First-principles data

At the HSE06 hybrid DFT level, orthorhombic Ag2SnSe3 (Imm2, No. 44) (remark: doubtful: it includes the strain energy of another functional's geometry) shows a formation energy of -0.32 eV/atom.
According to r2SCAN meta-GGA, HgP2 (Pna21) has a mh* (harmonic average over directions) of 0.433 m_0.
According to HSE06 hybrid DFT, tetragonal NbNiCuAl (I-4m2, No. 119) has an average volume per atom of 13.5 Å³ per atom.
According to r²SCAN+D4, a V_{O}^{0} center (site 2 of 2) in monoclinic NaZnSO4F (C2/c, No. 15) (32-atom cell, from the pure elements) has an energy of formation of 3.09 eV.